Simulation summary

Q: What does LAK ΔSCF on r2SCAN geometries give for an O atom (neighbours Zn at 1.95 Å (which has 5 O), Zn at 1.99 Å (4 O), Zn at 2.15 Å (4 O), In at 2.15 Å (6 O); 3.72 Å from the defect) at an O vacancy holding one H (charge -1; as H on metal; the missing O was bonded to 1 In, 1 Ga and 2 Zn; nearest metals Ga at 1.9 Å, Zn at 2.0 Å, In at 2.2 Å, Zn at 2.7 Å and Ga at 3.5 Å) in a-InGaZnO4 at a low density of 5.53 g/cm³ (remark: not checked against measurements; a learned potential made the glass; it may ionize in a larger cell; metals trap two of the electrons, and in HSE06 such forms are almost never as stable as charge +1; without the cell's charged background, about 0.2 eV higher per unit of positive charge)?
A: The core-electron binding energy shift ΔCEBE of O 1s from the O mean in the defect-free film is -0.67 eV.

Q: What does HSE06 ΔSCF on r2SCAN+rVV10 geometries give for an O atom (bonded to H and O, and to Hf of the surface; donating an H bond to O) of intact adsorbed H2O2 on hydroxyl-covered monoclinic HfO2(-111) with OH densities of 2.3 nm⁻² (terminal) and 2.3 nm⁻² (bridging) (at a coverage of 0.76/nm²) (remark: not checked against measurements; less sure, as electrons probably drifted into a level that the hole pulls down)?
A: The chemical shift ΔEb of the O 1s photoelectron line, referred to O attached to H and a second O in gas-phase H2O2 is -2.06 eV.

Q: What does PBEsol ΔSCF on r2SCAN+rVV10 geometries give for an O atom (in C8H19MoN2O; bonded to H and Mo; accepting an H bond from O) of the adsorbed product of the step O-Mo(NtBu)2(NMe2)* + H2O → O-Mo(NtBu)2(OH)* + HNMe2 (earlier: Mo(NtBu)2(NMe2)2 binds at O-H and loses NMe2 as HNMe2) on (101)-oriented α-cristobalite SiO2 with a single-silanol surface concentration of 4.9 × 10¹⁴ cm⁻² (at a coverage of 0.61/nm²) (remark: not checked against measurements; the product may have lower forms)?
A: The O 1s core-level shift with respect to O bound to 2 H atoms in gaseous H2O is -2.14 eV.

Q: What does HSE06 ΔSCF on r2SCAN geometries give for Ca replacing Al (Ca_{Al}) in alpha-aluminum(III) oxide (charge -1, atom: O with 3 Al at 1.79 to 1.91 Å and 1 Ca at 2.08 Å, 2.1 Å from the defect) (remark: such values missed their lab check)?
A: The O 1s core-level shift relative to the perfect crystal is -1.06 eV.

Q: What does LAK ΔSCF on r2SCAN geometries give for the O atom (of those within 4 Å) whose 1s level changes most at an O vacancy holding one H (charge -1; with two electrons trapped on metals) in amorphous phase of In-Ga-Zn-O with 1:2:1 cation stoichiometry (remark: not checked against measurements; a learned potential made the glass; without the cell's charged background, about 0.2 eV higher per unit of positive charge; some sites may ionize in a larger cell; some sites aren't minima in HSE06; some sites include a lasting rearrangement of the glass; most sites are probably less stable than at charge +1)?
A: The ΔEB(O 1s) relative to the O average in the defect-free film (mean of 12 sites) is -0.30 eV, the Eb(O 1s, lowest of 12 sites) − Eb(O 1s, defect-free film mean) is -1.01 eV and the highest of 12 site-resolved oxygen 1s binding-energy shifts, with the oxygen mean in the defect-free film taken as zero is 0.31 eV.

Q: What does r2SCAN ΔSCF on r2SCAN+rVV10 geometries give for an O atom (in Cl2MoO; bonded to Mo, and to W of the surface) of the adsorbed product of the step MoO2Cl2 → MoOCl2* + O* on bare W(110) surface (at a coverage of 0.88/nm²) (remark: not checked against measurements; the product may have lower forms)?
A: The O 1s core-level shift (CLS) from O bound to Mo in gas-phase MoO2Cl2 after conversion to the vacuum scale by adding the adsorbate-free surface's work function is -3.48 eV, the O 1s initial-state shift vs. Mo-bound O in MoO2Cl2(g), adsorbate-free surface work function added is -0.50 eV and the O 1s BE shift due to final-state effects, referenced to O bound to Mo in MoO2Cl2 vapor (WF of the adsorbate-free surface added to the BE) is -2.98 eV.

Task: estimate the PBEsol ΔSCF on HSE06 geometries result for an O atom (bonded to 1 Si at 1.73 Å and 2 Al at 1.83 to 1.85 Å; 4.2 Å from the defect's centre; 1.3 Å into the amorphous Al2O3 from the interface) at an O vacancy with added H (charge -1; 1.2 Å into the amorphous Al2O3 from the interface) in a stack of a-Al2O3 on a-SiO2 (remark: atoms' shifts narrowly missed their lab check; one small model of the interface; atoms move off their sites).
Answer: core-level shift (CLS) of O 1s from its mean binding energy inside the pristine (defect-free) amorphous Al2O3 -0.44 eV, initial-state (IS) core-level shift ΔEIS of O 1s, with the mean binding energy inside the defect-free amorphous Al2O3 taken as zero -0.40 eV and final-state term in ΔEB(O 1s), taking the interior mean of the defect-free amorphous Al2O3 as zero -0.04 eV

Task: estimate the r2SCAN ΔSCF on r2SCAN+rVV10 geometries result for a surface O atom (bonded to 3 La; 2.8 Å below the surface's top heavy atom; one of 2 alike) of fluorinated hexagonal La2O3(0001), with 15.0 F per nm² (remark: its lab check passed, but had no case like this; one of several forms of this termination; the surface is metastable, as it has a lower form; the substrate's O line converged slowly; a little less sure, as it converged slowly).
Answer: binding energy offset of the oxygen 1s photoemission peak from the substrate's own peak -0.33 eV and final-state contribution to the O 1s core-level shift relative to the substrate peak 0.13 eV